Calculated properties

According to HSE, CaPd3Ti4O12 (Im-3, cubic) has a theoretical smallest valence-to-conduction band separation at the same k-point of 2.14 eV and a theoretical E_gap with SO coupling of 2.13 eV.
According to r²SCAN, Cs3AmF8 (I4/mmm, tetragonal) has a theoretical smallest valence-to-conduction band separation at the same k-point of 0.98 eV and a theoretical E_gap with SO coupling of 0.89 eV.
According to HSE, Rb2OsBr5Cl (I4mm, tetragonal) has a theoretical smallest valence-to-conduction band separation at the same k-point of 1.50 eV.
According to HSE, C32H36Cl2N4O4Ru (P-1, triclinic) has a theoretical smallest valence-to-conduction band separation at the same k-point of 1.96 eV and a theoretical E_gap with SO coupling of 1.92 eV.
At the HSE level, Sr2ScCrO6 (C2/m, monoclinic) shows a theoretical smallest valence-to-conduction band separation at the same k-point of 1.61 eV.
According to HSE, Rb3UPu2Te6 (C2/m, monoclinic) has a theoretical smallest valence-to-conduction band separation at the same k-point of 1.32 eV.
At the r²SCAN+rVV10 level, ordered Ba3AsSe0.5S0.5 (P2_1/c, monoclinic) shows a theoretical smallest valence-to-conduction band separation at the same k-point of 0.25 eV.
According to HSE, Mg3Ga2S6 (R3, rhombohedral) has a theoretical smallest valence-to-conduction band separation at the same k-point of 3.21 eV and a theoretical E_gap with SO coupling of 3.21 eV.
According to HSE, KTiTcS3 (P2_1/m, monoclinic) has a theoretical smallest valence-to-conduction band separation at the same k-point of 0.61 eV, a theoretical E_gap with SO coupling of 0.37 eV and a theoretical min. direct gap (incl. SOC) of 0.61 eV.
At the r²SCAN+rVV10 level, C14H19N (P-1, triclinic) shows a theoretical smallest valence-to-conduction band separation at the same k-point of 3.74 eV.
According to HSE, K2Li2US4 (C2/m, monoclinic) has a theoretical smallest valence-to-conduction band separation at the same k-point of 2.78 eV.
According to HSE, SrCeN2 (R-3m) has a theoretical smallest valence-to-conduction band separation at the same k-point of 2.12 eV, a theoretical E_gap with SO coupling of 2.04 eV and a theoretical min. direct gap (incl. SOC) of 2.04 eV.
At the r²SCAN+rVV10 level, CsLiCeTe3 (P2_1/m, monoclinic) shows a theoretical smallest valence-to-conduction band separation at the same k-point of 0.72 eV and a theoretical E_gap with SO coupling of 0.55 eV.
At the HSE level, ZrSe2S (P21/m) shows a theoretical smallest valence-to-conduction band separation at the same k-point of 1.34 eV and a theoretical E_gap with SO coupling of 1.21 eV.
According to r²SCAN+rVV10, CuMgScTe3 (P21/m) has a theoretical smallest valence-to-conduction band separation at the same k-point of 0.50 eV and a theoretical E_gap with SO coupling of 0.40 eV.
According to HSE, FrOH·H2O (Amm2, orthorhombic) has a theoretical smallest valence-to-conduction band separation at the same k-point of 5.37 eV, a theoretical E_gap with SO coupling of 5.36 eV and a theoretical min. direct gap (incl. SOC) of 5.36 eV.
At the r²SCAN+rVV10 level, Sb2XeF16 (P-1, triclinic) shows a theoretical smallest valence-to-conduction band separation at the same k-point of 4.58 eV and a theoretical E_gap with SO coupling of 4.33 eV.
At the HSE level, M′-NdTaO4 (remark: 4f levels left out) shows a theoretical smallest valence-to-conduction band separation at the same k-point of 5.96 eV, a theoretical E_gap with SO coupling of 5.54 eV and a theoretical min. direct gap (incl. SOC) of 5.91 eV.
At the r²SCAN level, NpSeF (P-6m2, hexagonal) shows a theoretical smallest valence-to-conduction band separation at the same k-point of 0.55 eV and a theoretical E_gap with SO coupling of 0.29 eV.
According to HSE, K3Y3PuS8 (R-3m) has a theoretical smallest valence-to-conduction band separation at the same k-point of 2.18 eV.
At the HSE level, Gd4NCl5 (C2/m, monoclinic) shows a theoretical smallest valence-to-conduction band separation at the same k-point of 0.48 eV.
At the HSE level, Ba3O2S (P-3m1, trigonal) shows a theoretical smallest valence-to-conduction band separation at the same k-point of 3.14 eV and a theoretical E_gap with SO coupling of 2.93 eV.
According to HSE, NH4Zn4(NH3)(PO4)3 (P-1, triclinic) has a theoretical smallest valence-to-conduction band separation at the same k-point of 5.87 eV and a theoretical E_gap with SO coupling of 5.79 eV.
According to HSE, Tl3Bi3US8 (R-3m, rhombohedral) has a theoretical smallest valence-to-conduction band separation at the same k-point of 1.26 eV.